Within HISS, V_Al⁰ in Ca2RhAl3 [R-3m, rhombohedral] (24-atom cell) is found to have a near-Fermi-level density of states (DOS, window half-width ≈ 0.4 eV) of 0.390 states/eV per atom.
Experimentally, undoped CdAs2 (I4122) has a band gap of 1.0 eV (298 K). Within AM05, Cu substituting for As in CdAs2 [I4122] (1 in 16) is found to have a calculated max. energy gap near E_F of 0.288 eV and a calculated energy gap between occupied and unoccupied states of 0.288 eV.